formula, case, method, remark, result
"hydroxylated m-HfO2(-111) with 2.3 terminal OH, 2.3 bridging OH and 2.3 H2O per nm²", "Sn atom (in C8H25N4Sn; bonded to 4 N, and to 2 O of the surface) of reacted Sn(NMe2)4 (turned into C8H25N4Sn (with H from the slab, on Hf and O)), coverage 0.76 per nm²", r²SCAN ΔSCF on r²SCAN+rVV10 geometries, "its lab check passed, but had no case like this; its calibration, in a metal, may not carry over; other products may be lower", "core-level Sn 3d5/2 binding energy (from the vacuum level of the adsorbate-free surface, calibrated to one measured line) 491.26 eV"
"OH/H-terminated Si(100)-(2×1) (one of each per dimer, all OH on the same side of the dimer row)", "Sn atom (bonded to 4 Cl, and to O of the surface) of intact adsorbed SnCl4, coverage 0.85 per nm²", r²SCAN ΔSCF on r²SCAN+rVV10 geometries, "its lab check passed, but had no case like this; the surface is metastable, as it has a lower form; its calibration, in a metal, may not carry over; at best metastable, as a reacted form is lower; less sure, as electrons probably drifted into a level that the hole pulls down", "core-level Sn 3d5/2 binding energy (from the vacuum level of the adsorbate-free surface, calibrated to one measured line) 492.03 eV"
"bare NiSi(010), in the setting Pnma, whose b is the shortest axis", "Sn atom (bonded to 4 N, and to Si and Ni of the surface) of intact adsorbed Sn(NMe2)4, coverage 0.44 per nm²", RPBE ΔSCF on r²SCAN+rVV10 geometries, "its lab check passed, but had no case like this; the thin slab distorts; the surface is metastable, as it has a lower form; its calibration, in a metal, may not carry over; at best metastable, as a reacted form is lower", "core-level Sn 3d5/2 binding energy (from the Fermi level, calibrated to one measured line) 485.14 eV"
hydroxylated wurtzite ZnO(0001) surface with 5.6 OH per nm² in bridge sites, "Sn atom (in C5H15N2Sn; bonded to 2 N and C, and to 2 O of the surface) of the adsorbed product of the step O-H* + SnMe(NMe2)3 → O-SnMe(NMe2)2* + HNMe2, coverage 0.92 per nm²", r²SCAN ΔSCF on r²SCAN+rVV10 geometries, "its lab check passed, but had no case like this; the slab has an unscreened polarization field; the slab's own field lowers the top's lines by roughly 0.2 eV against the substrate's; its calibration, in a metal, may not carry over; the product may have lower forms", "core-level Sn 3d5/2 binding energy (from the vacuum level of the adsorbate-free surface, calibrated to one measured line) 489.15 eV"